crystal; symmetry; functional; result
BAl2P3; I-4m2; PET-MAD-S 1.6 (machine-learned potential); volume 17.4 Å3/atom
CuAu-ordered GaAlN2; -; GGA-PBEsol; electron effective mass m* 0.25 m₀